Simulation summary

Crystal & Space group & Functional & Result \\
\hline
trigonal CoFNa$_{2}$Te$_{2}$ & P-3m1 & DFT (r2SCAN) & number of 3d electrons per cobalt atom in filled states 7.9; DOS-weighted average of E − E$_{F}$ over occupied Co 3d states -2.12 eV; number of 5s electrons per tellurium atom in filled states 1.8; DOS-weighted average of E − E$_{F}$ over occupied Te 5s states -11.93 eV; number of 5p electrons per tellurium atom in filled states 4.5; DOS-weighted average of E − E$_{F}$ over occupied Te 5p states -3.61 eV \\
Ba2BiOsO6 & R-3 & r²SCAN shifted to the HSE06 gap & calculated blueshift of the absorption onset from the bandgap 0.18 eV; photon energy hν at the 10 per micron onset of direct absorption 2.74 eV; direct optical absorption coefficient α at λ = 589 nm 0.00 per μm; ideal solar cell efficiency for a 0.5 μm thick absorber with direct absorption only 12.3 % \\
CuAu-I AlAs$_{2}$Ga & - & GW (G₀W₀@r²SCAN) & calculated VBM–CBM gap 2.09 eV \\
orthorhombic InLi$_{2}$ & Cmcm & DFT (r2SCAN) & ε$_{2}$^inter(3 eV) 16; ε$_{2}$^inter(5 eV) 3.3 \\